## Ca2MnSbO6 (space group C2/m), +1.2% shear strain between [001] and [010]
r2SCANh results
remark: not the ground state
largest single-site spin moment (m_max): 3.470 μ_B

## trigonal rubidium rhenium fluoride Rb2ReF6 (space group P-3m1), on the lattice of K2ReF6
OFR2 results
largest single-site spin moment (m_max): 2.486 μ_B

## tetragonal Cs2RuCl2Br4 (space group I4/mmm)
LAK results
largest single-site spin moment (m_max): 1.604 μ_B

## tetragonal barium scandium iron oxide Ba2ScFeO6 (space group P4/mmm), spins 120° spiral
BLYP results
largest single-site spin moment (m_max): 2.565 μ_B

## NaFeClBr3 (space group P1), on the lattice of AgFeClBr3
r2SCAN meta-GGA results
largest single-site spin moment (m_max): 3.816 μ_B

## LuNi2TaO6 (space group R3)
TASK results
largest single-site spin moment (m_max): 1.639 μ_B

## tetragonal barium iron fluoride Ba2FeF6 (space group I4/mmm), spins alternating (110) planes
DFT (PBEsol) results
largest single-site spin moment (m_max): 3.453 μ_B
energy difference E − E(FM start): -81.19 meV per Fe atom
measured: Ba2FeF6 (I4/mmm): ordered moment 3.46 μB (for Fe, 4.2 K)

## orthorhombic iron cobalt boride FeCo2B (space group Pnma)
TASK results
remark: doubtful: the run may have ended in a false, metastable or unconverged electronic or spin state
largest single-site spin moment (m_max): 2.862 μ_B